With r2SCAN meta-GGA, we obtain for Ti20Si5B32 [P-62m] a volume per atom of 9 Å3/atom.
Calculations on cubic Ca₆MgCu₂₂ [Fm-3m] with BEEF-vdW yield a volume per atom of 17 Å3/atom.
With r2SCAN+rVV10, we obtain for orthorhombic SiBCP [Pmn2₁] a volume per atom of 11 Å3/atom.
With r2SCAN meta-GGA, we obtain for Y7ScO12 [C2/c] a volume per atom of 15 Å3/atom.
Calculations on orthorhombic CrNiB₃ [Cmcm] with r2SCAN meta-GGA yield a volume per atom of 8 Å3/atom.
With r2SCAN meta-GGA, we obtain for orthorhombic ThAu₂InAl [Pnma] a volume per atom of 22 Å3/atom.
Calculations on monoclinic Lu₂HfSnS₆ [Pm] with r2SCAN+rVV10 yield a volume per atom of 23 Å3/atom.
Calculations on Tl3Mg2Nb3O14 [R-3m] with r2SCAN meta-GGA yield a volume per atom of 13 Å3/atom.